[DFT-PBEsol] Al2Si2S3O3 (P1): average high-frequency dielectric constant = 5.493, n_∞ (orientational average) = 2.344
[DFT-PBEsol] Na3Li5S4 (Pm): average high-frequency dielectric constant = 4.020, n_∞ (orientational average) = 2.005
[DFT-PBEsol] CaPb2SnTe4 (P4/mmm), +1.2% (001) biaxial strain (remark: doubtful): average high-frequency dielectric constant = 24.25, n_∞ (orientational average) = 4.925
[DFT-PBEsol] BaScGeF (P4/nmm), +2% biaxial strain in the (110) plane, other dimensions held (remark: doubtful): average high-frequency dielectric constant = 9.260, n_∞ (orientational average) = 3.043
[DFT (r2SCAN)] Zn3CdS4 (P-43m): average high-frequency dielectric constant = 5.468, n_∞ (orientational average) = 2.338, refractive index difference n_e − n_o = 0.000
[DFT-PBEsol] CsKMg2Sb2 (P4mm) (remark: doubtful): average high-frequency dielectric constant = 7.888, n_∞ (orientational average) = 2.809
[DFT (LDA)] KTaF6 (Fm-3m): average high-frequency dielectric constant = 1.738, n_∞ (orientational average) = 1.319, refractive index difference n_e − n_o = 0.000
[DFT (r2SCAN)] In3GaS4Te2 (Cm): average high-frequency dielectric constant = 5.468, n_∞ (orientational average) = 2.338
[DFT-PBEsol] KNbTe2 (P63/mmc) (remark: doubtful): average high-frequency dielectric constant = 13.04, lattice thermal conductivity (κ_xx + κ_yy + κ_zz)/3 at 300 K = 5.299 W/m-K, κ_lat ⊥ c at 300 K = 6.389 W/m-K, lattice contribution to the c-axis thermal conductivity at 300 K = 3.119 W/m-K, isotropic average of the lattice thermal conductivity tensor at 300 K in the absence of isotopic disorder = 5.432 W/m-K, n_∞ (orientational average) = 3.612
[DFT-PBEsol] La2YScO6 (P-6m2): average high-frequency dielectric constant = 3.846, n_∞ (orientational average) = 1.961, refractive index difference n_e − n_o = 0.269
[DFT-PBEsol] Rb3LaBr6 (C2/m): average high-frequency dielectric constant = 2.772, n_∞ (orientational average) = 1.665
[DFT-PBEsol] Rb2K2Au4Se3S (Imm2): average high-frequency dielectric constant = 4.948, n_∞ (orientational average) = 2.224